Calculated properties

bixbyite indium(III) oxide (Ia-3, no. 206), sodium-on-indium substitution (Na_In), C2 site of the In sublattice, no net charge | r2SCAN + T-matrix and Boltzmann transport (remark: this method missed its lab check) | 300 K lattice thermal conductivity at a defect density of 1E17 cm-3 13.4 W/m·K | phonon heat conductivity for 1 × 10¹⁸ defects per cubic centimetre at 300 K 13.4 W/m·K | phonon contribution to the thermal conductivity at 300 K with 1 × 10¹⁹ defects per cm³ 13.0 W/m·K | phonon thermal conductivity at 300 K and a defect density of 1 × 10²⁰ cm⁻³ 10.6 W/m·K | lattice thermal conductivity at 300 K for a defect concentration of 1 × 10²¹ cm⁻³ 5.78 W/m·K
cubic aluminum arsenide, tantalum-on-aluminum substitution (Ta_Al), uncharged, 2 unpaired e⁻ | PBEsol (partly with r2SCAN force constants) + T-matrix and Boltzmann transport (remark: the same calculation in r2SCAN missed its lab check; leaves out scattering by the defect's spin or reorientation) | 300 K lattice thermal conductivity at a defect density of 1E17 cm-3 69.9 W/m·K | phonon heat conductivity for 1 × 10¹⁸ defects per cubic centimetre at 300 K 65.8 W/m·K | phonon contribution to the thermal conductivity at 300 K with 1 × 10¹⁹ defects per cm³ 50.5 W/m·K | phonon thermal conductivity at 300 K and a defect density of 1 × 10²⁰ cm⁻³ 24.9 W/m·K | lattice thermal conductivity at 300 K for a defect concentration of 1 × 10²¹ cm⁻³ 8.40 W/m·K
monoclinic gallium(III) oxide, beryllium-on-gallium substitution (Be_Ga), Ga_tet site, -1 charge state, n_def = 1×10²⁰ cm⁻³, scattering by free carriers not included, isotropic average | HSE06 (partly with r2SCAN force constants) + T-matrix and Boltzmann transport (remark: the same calculation in r2SCAN missed its lab check on dopants that give free carriers; the defect's scattering is probably a little low; the change in the bonds probably reaches beyond the atoms calculated) | LTC at 300 K with the defect modelled solely by changes in interatomic force constants 14.9 W/m·K
indium gallium zinc oxide (R3m, no. 160), arsenic-on-gallium substitution (As_Ga), modeled as ordered, net charge +2 per defect, ignoring phonon scattering by free carriers, mean over all directions | HSE06 (partly with r2SCAN force constants) + T-matrix and Boltzmann transport (remark: the same calculation in r2SCAN missed its lab check on dopants that give free carriers; the defect's scattering is probably a little low; the real, disordered material conducts heat much less well) | 300 K lattice thermal conductivity at a defect density of 1E17 cm-3 25.4 W/m·K | phonon heat conductivity for 1 × 10¹⁸ defects per cubic centimetre at 300 K 25.4 W/m·K | phonon contribution to the thermal conductivity at 300 K with 1 × 10¹⁹ defects per cm³ 25.1 W/m·K | phonon thermal conductivity at 300 K and a defect density of 1 × 10²⁰ cm⁻³ 22.7 W/m·K | lattice thermal conductivity at 300 K for a defect concentration of 1 × 10²¹ cm⁻³ 15.3 W/m·K
AlSb (F-43m), Cu on Al's site, charge -2, no free-carrier scattering | HSE06 (partly with r2SCAN force constants) + T-matrix and Boltzmann transport (remark: the same calculation in r2SCAN missed its lab check on dopants that give free carriers; the defect's scattering is probably a little low) | 300 K lattice thermal conductivity at a defect density of 1E17 cm-3 68.5 W/m·K | phonon heat conductivity for 1 × 10¹⁸ defects per cubic centimetre at 300 K 67.5 W/m·K | phonon contribution to the thermal conductivity at 300 K with 1 × 10¹⁹ defects per cm³ 59.9 W/m·K | phonon thermal conductivity at 300 K and a defect density of 1 × 10²⁰ cm⁻³ 35.9 W/m·K | lattice thermal conductivity at 300 K for a defect concentration of 1 × 10²¹ cm⁻³ 14.7 W/m·K
4H-silicon carbide, interstitial iron (Fe_i), 4H, q = +2, n_def = 1×10²⁰ cm⁻³, without phonon-carrier scattering, isotropic average | r2SCAN + T-matrix and Boltzmann transport (remark: this method missed its lab check on dopants that give free carriers; the defect's scattering is probably a little low) | κL (300 K, boundary MFP 20 nm) 24.0 W/m·K | κL (300 K, boundary MFP 100 nm) 51.8 W/m·K | κL (300 K, boundary MFP 1000 nm) 104 W/m·K
wurtzite AlN (P63mc), Mn on Al's site, charge -1, 5 unpaired electrons, no free-carrier scattering, 1e20 defects/cm³, averaged over directions | HSE06 (partly with r2SCAN force constants) + T-matrix and Boltzmann transport (remark: the same calculation in r2SCAN missed its lab check on dopants that give free carriers; leaves out scattering by the defect's spin or reorientation) | phonon thermal conductivity at 300 K with the defect's mass mismatch but unchanged force constants 230 W/m·K
α-aluminum oxide (R-3c, no. 167), interstitial nickel (Ni_i), orientation-averaged, defect charge +2, spin moment 2 μB, concentration 1·10²⁰ cm⁻³, neglecting scattering by free electrons and holes | HSE06 (partly with r2SCAN force constants) + T-matrix and Boltzmann transport (remark: the same calculation in r2SCAN missed its lab check on dopants that give free carriers; the defect's scattering is probably a little low; leaves out scattering by the defect's spin or reorientation) | κL (300 K, boundary MFP 20 nm) 10.3 W/m·K | κL (300 K, boundary MFP 100 nm) 16.3 W/m·K | κL (300 K, boundary MFP 1000 nm) 24.1 W/m·K
diamond (carbon), substitutional chromium atom (Cr_C), charge state 0, 2 unpaired spins, defect concentration 1e20 cm⁻³ | HSE06 (partly with r2SCAN force constants) + T-matrix and Boltzmann transport (remark: the same calculation in r2SCAN missed its lab check; leaves out scattering by the defect's spin or reorientation; from a small supercell, whose images affect the defect strongly) | κL (300 K, boundary MFP 20 nm) 63.2 W/m·K | κL (300 K, boundary MFP 100 nm) 169 W/m·K | κL (300 K, boundary MFP 1000 nm) 322 W/m·K
monoclinic hafnia (P2_1/c, no. 14), fluorine-on-oxygen substitution (F_O), O site with CN = 3, q = +1, excl. free-carrier scattering, direction-averaged | PBEsol (partly with r2SCAN force constants) + T-matrix and Boltzmann transport (remark: the same calculation in r2SCAN missed its lab check on dopants that give free carriers; the defect's scattering is probably a little low; the host's anharmonic force constants fit less well than usual) | 300 K lattice thermal conductivity at a defect density of 1E17 cm-3 13.1 W/m·K | phonon heat conductivity for 1 × 10¹⁸ defects per cubic centimetre at 300 K 13.1 W/m·K | phonon contribution to the thermal conductivity at 300 K with 1 × 10¹⁹ defects per cm³ 13.1 W/m·K | phonon thermal conductivity at 300 K and a defect density of 1 × 10²⁰ cm⁻³ 12.6 W/m·K | lattice thermal conductivity at 300 K for a defect concentration of 1 × 10²¹ cm⁻³ 10.1 W/m·K
cubic gallium(III) phosphide, titanium-on-gallium substitution (Ti_Ga), charge +1, defect conc. 1E20 cm-3, w/o free-carrier scattering | HSE06 (partly with r2SCAN force constants) + T-matrix and Boltzmann transport (remark: the same calculation in r2SCAN missed its lab check on dopants that give free carriers; the defect's scattering is probably a little low; from a small supercell, whose images affect the defect strongly) | κL (300 K, boundary MFP 20 nm) 6.98 W/m·K | κL (300 K, boundary MFP 100 nm) 15.8 W/m·K | κL (300 K, boundary MFP 1000 nm) 31.4 W/m·K
β-silicon nitride, germanium-on-silicon substitution (Ge_Si), q = -2, Ge relaxed off-site to a vacancy–interstitial-like geometry, no electron–phonon scattering, defect density 1e20 cm⁻³, isotropic average | HSE06 (partly with r2SCAN force constants) + T-matrix and Boltzmann transport (remark: the same calculation in r2SCAN missed its lab check on dopants that give free carriers; may not be converged in the phonon mesh; this method makes the pure crystal's conductivity far too high) | phonon thermal conductivity at 300 K with the defect's mass mismatch but unchanged force constants 123 W/m·K
alpha-germanium, substitutional hafnium atom (Hf_Ge), uncharged defect, hafnium relaxed away from the ideal site, effectively an interstitial with an adjacent vacancy | r2SCAN + T-matrix and Boltzmann transport (remark: this method missed its lab check; rough, as its electronic state depends on the k-points) | 300 K lattice thermal conductivity at a defect density of 1E17 cm-3 59.8 W/m·K | phonon heat conductivity for 1 × 10¹⁸ defects per cubic centimetre at 300 K 56.0 W/m·K | phonon contribution to the thermal conductivity at 300 K with 1 × 10¹⁹ defects per cm³ 40.7 W/m·K | phonon thermal conductivity at 300 K and a defect density of 1 × 10²⁰ cm⁻³ 17.0 W/m·K
rutile stannic oxide, iron-on-tin substitution (Fe_Sn), 1 × 10^20 defects per cm^3, each with charge +1 and 3 unpaired electrons, no phonon scattering by free carriers | r2SCAN + T-matrix and Boltzmann transport (remark: this method missed its lab check on dopants that give free carriers; the defect's scattering is probably a little low; leaves out scattering by the defect's spin or reorientation; the change in the bonds probably reaches beyond the atoms calculated) | κ_lat perpendicular to c at 300 K 33.3 W/m·K | κL ∥ c at 300 K 47.1 W/m·K
hexagonal gallium(III) nitride, scandium-on-gallium substitution (Sc_Ga), uncharged defects at 1E20/cm3, mean over crystal directions | r2SCAN + T-matrix and Boltzmann transport (remark: this method missed its lab check) | phonon thermal conductivity at 300 K with the defect's mass mismatch but unchanged force constants 199 W/m·K | LTC at 300 K with the defect modelled solely by changes in interatomic force constants 180 W/m·K
zinc-blende InP (F-43m), Cu on In's site, charge -2, no free-carrier scattering, 1e20 defects/cm³ | r2SCAN + T-matrix and Boltzmann transport (remark: this method missed its lab check on dopants that give free carriers; the defect's scattering is probably a little low; the change in the bonds probably reaches beyond the atoms calculated) | LTC at 300 K with the defect modelled solely by changes in interatomic force constants 43.5 W/m·K
cubic BAs (F-43m), Be on B's site, charge -1, no free-carrier scattering, 1e20 defects/cm³ | PBEsol (partly with r2SCAN force constants) + T-matrix and Boltzmann transport (remark: the same calculation in r2SCAN missed its lab check on dopants that give free carriers) | κL (300 K, boundary MFP 20 nm) 21.2 W/m·K | κL (300 K, boundary MFP 100 nm) 69.8 W/m·K | κL (300 K, boundary MFP 1000 nm) 178 W/m·K
zinc-blende BP (F-43m), C on B's site, charge +1, no free-carrier scattering | HSE06 (partly with r2SCAN force constants) + T-matrix and Boltzmann transport (remark: the same calculation in r2SCAN missed its lab check on dopants that give free carriers) | 300 K lattice thermal conductivity at a defect density of 1E17 cm-3 536 W/m·K | phonon heat conductivity for 1 × 10¹⁸ defects per cubic centimetre at 300 K 535 W/m·K | phonon contribution to the thermal conductivity at 300 K with 1 × 10¹⁹ defects per cm³ 532 W/m·K | phonon thermal conductivity at 300 K and a defect density of 1 × 10²⁰ cm⁻³ 501 W/m·K | lattice thermal conductivity at 300 K for a defect concentration of 1 × 10²¹ cm⁻³ 358 W/m·K
zinc-blende GaAs (F-43m), Bi on As's site, neutral, 1e20 defects/cm³ | r2SCAN + T-matrix and Boltzmann transport (remark: this method missed its lab check) | phonon thermal conductivity at 300 K with the defect's mass mismatch but unchanged force constants 26.1 W/m·K | LTC at 300 K with the defect modelled solely by changes in interatomic force constants 36.3 W/m·K
c-silicon, substitutional iridium atom (Ir_Si), charge +1, defect conc. 1E20 cm-3, w/o free-carrier scattering | r2SCAN + T-matrix and Boltzmann transport (remark: this method missed its lab check on dopants that give free carriers) | phonon thermal conductivity at 300 K with the defect's mass mismatch but unchanged force constants 59.4 W/m·K | LTC at 300 K with the defect modelled solely by changes in interatomic force constants 134 W/m·K
zinc-blende InAs (F-43m), interstitial F, charge -1, no free-carrier scattering | HSE06 (partly with r2SCAN force constants) + T-matrix and Boltzmann transport (remark: the same calculation in r2SCAN missed its lab check on dopants that give free carriers; the defect's scattering is probably a little low) | 300 K lattice thermal conductivity at a defect density of 1E17 cm-3 27.2 W/m·K | phonon heat conductivity for 1 × 10¹⁸ defects per cubic centimetre at 300 K 27.0 W/m·K | phonon contribution to the thermal conductivity at 300 K with 1 × 10¹⁹ defects per cm³ 25.1 W/m·K | phonon thermal conductivity at 300 K and a defect density of 1 × 10²⁰ cm⁻³ 18.1 W/m·K | lattice thermal conductivity at 300 K for a defect concentration of 1 × 10²¹ cm⁻³ 9.00 W/m·K
boron nitride (F-43m, no. 216), hydrogen-on-nitrogen substitution (H_N), 1×10²⁰ cm⁻³ defects in the -2 charge state, H displaced on relaxation into an interstitial–vacancy-like pair, without phonon–carrier scattering | r2SCAN + T-matrix and Boltzmann transport (remark: this method missed its lab check on dopants that give free carriers) | phonon thermal conductivity at 300 K with the defect's mass mismatch but unchanged force constants 716 W/m·K
monoclinic ZrO2 (P21/c), averaged over directions | PBEsol (partly with r2SCAN force constants) + Boltzmann transport (3- and 4-phonon scattering) (remark: not checked against measurements; the host's anharmonic force constants fit less well than usual) | lattice thermal conductivity κ_pure at 300 K (no phonon-isotope scattering) 10.8 W/m·K
magnesia (Fm-3m, no. 225), arsenic-on-oxygen substitution (As_O), charge state q = 0, spin S = 1/2, defect density 1×10²⁰ cm⁻³ | PBEsol (partly with r2SCAN force constants) + T-matrix and Boltzmann transport (remark: the same calculation in r2SCAN missed its lab check; leaves out scattering by the defect's spin or reorientation; sensitive to a small gap between the defect's levels) | phonon thermal conductivity at 300 K with the defect's mass mismatch but unchanged force constants 45.2 W/m·K | LTC at 300 K with the defect modelled solely by changes in interatomic force constants 32.1 W/m·K